DFT results

r2SCAN + T-matrix and Boltzmann transport run on B1 magnesia, vacant O lattice site, defect charge +2, carrier-phonon scattering not included (remark: this method missed its lab check on dopants that give free carriers; the defect's scattering is probably a little low; a lower structure may have been missed; this charge state may not be the stable one) finished: n_defect for a 10% reduction in κ_L at 300 K = 3.7e+19 cm^-3, n_defect for a 50% reduction in κ_L at 300 K = 5.6e+20 cm^-3
r²SCAN run on underdense amorphous InGaZnO4 of density 5.53 g/cm³, In atom (neighbours O at 2.05, 2.07, 2.18, 2.19 and 2.32 Å; nearest metal Ga at 3.22 Å; 7.83 Å from the defect) at an O vacancy (charge +1; the missing O was bonded to 1 Ga and 2 Zn; nearest metals Ga at 1.8 Å, Zn at 1.9 Å, Zn at 2.2 Å, Zn at 3.2 Å and Zn at 3.5 Å) (remark: a learned potential made the glass; this form is never the stable one in HSE06) finished: spin-up minus spin-down s-electron count in the atomic PAW sphere = 0.006 electrons, p-orbital spin population in the atom's PAW sphere = 0.002 electrons, spin-up minus spin-down d occupation in the atom's PAW sphere = 0.000 electrons
r2SCAN+rVV10 run on α-cristobalite SiO2(101) slab with single (Q3) silanols at a coverage of 4.9 nm⁻², surface O atom (bonded to H and Si, and to Nb of the adsorbate; donating an H bond to O; level with the adsorbate-free surface's top heavy atom) beside intact adsorbed NbF5, adsorbed at an areal density of 0.61/nm² finished: d_O-H = 0.98 angstrom, d_O-Si = 1.67 angstrom, substrate–adsorbate bond distance d(O–Nb) = 2.25 angstrom, H···A contact length of the donated hydrogen bond (A = O) = 2.14 angstrom
r2SCAN+rVV10 run on polar orthorhombic (Pca21) HfO2 with Ti on 6.25% of the cation sites, (111) film at -3% biaxial strain, one quasi-random Hf30Ti2O64 cell, uniform polarization reversal with oxygen crossing the cation planes, through Pbcm finished: transition-state volume per cation = 31.18 Å3, calculated E_g (at the transition state) = 3.5 eV
PBEsol on HSE06 geometries run on cubic gallium(III) arsenide, Cl_As, charge +1, spin 1/2, about C3v symmetry, nucleus: As with 4 Ga at 2.45 to 2.46 Å, 8.39 Å from the atom with the most spin, mean of 6 alike (remark: this charge is never the stable one) finished: ⁷⁵As nuclear quadrupole coupling constant = 7.52 MHz, N↑ − N↓ in the atom's Voronoi cell = 0.002 electrons
GGA-PBEsol run on Ni_2 cluster on the clean GaN(10-10) surface, lowest total energy among the structures sampled, no cluster-surface reaction (remark: the same calculation in r2SCAN+rVV10 missed its lab check) finished: energy released per atom when isolated adatoms aggregate into the cluster (positive if exothermic) = 0.55 eV, energy cost of splitting off one atom as an isolated adatom = 1.10 eV, E_form per atom (vs. bulk metal) = 1.64 eV, E_b = (E_slab + n E_atom − E_cluster/slab)/n = 3.82 eV
scalar-relativistic r2SCAN run on two-atom system of uncharged Xe and Hf in free space, lowest-energy spin-unrestricted solution found finished: expectation value of S² at a separation of 1.5 Å = 1.01, expectation value of S² at a separation of 1.6 Å = 1.01, expectation value of S² at a separation of 1.8 Å = 2.32, expectation value of S² at a separation of 2 Å = 2.27, expectation value of S² at a separation of 2.2 Å = 2.26, expectation value of S² at a separation of 2.4 Å = 2.25
transition-state theory on r2SCAN+rVV10 run on clean Mo(110), reaction C2H5S* + H2 → C2H6S + H* at a full inhibitor layer of diethyl sulfide (bound by Et2S → C2H5S* + C2H5*; 2.6 per nm²), cell footprint 1.54 nm², gas pressure set to 10 Pa (remark: this method missed its lab check on layers' densities and losses; the reference surface relaxed to a lower form; the saddle may be that of another motion) finished: Arrhenius activation energy of the reaction from the adsorbed state at 250 °C = 0.52 eV, log₁₀ of the Arrhenius prefactor for the surface reaction starting from the adsorbed state, in s⁻¹, at 250 °C = 10.3, log k (base 10, k in s⁻¹) for the surface reaction from the adsorbed state at 250 °C = 5.3, decadic logarithm of the reverse reaction rate constant, k in s⁻¹, at 250 °C = 12.9, log10 of the reaction probability at 250 °C = -16.4